Calculated properties

TaVB (Pnma) | r2SCAN meta-GGA | interband part of Im ε(ω) at a photon energy of 0.5 eV: 72 | interband part of Im ε(ω) at a photon energy of 0.75 eV: 51 | interband part of Im ε(ω) at a photon energy of 1 eV: 35 | interband part of Im ε(ω) at a photon energy of 1.25 eV: 29 | interband part of Im ε(ω) at a photon energy of 1.5 eV: 27 | interband part of Im ε(ω) at a photon energy of 2 eV: 23
V2CrZn (P4/mmm) | r2SCAN meta-GGA | lightness in the CIE L*a*b* color space: 82 | colour parameter a*: 2 | CIELAB b*: 3 | CIELAB chroma C*: 3
V3WCr4 (P4/mmm) | r2SCAN meta-GGA | mean net atomic charge of V from Bader analysis: 0.49 e | mean net atomic charge of W from Bader analysis: -0.41 e | mean net atomic charge of Cr from Bader analysis: -0.27 e
Ag2MgCoF6 (P21/c) | r2SCAN+U | valence-band separation Ev1 − Ev2 within the VBM spin channel: 0.00 eV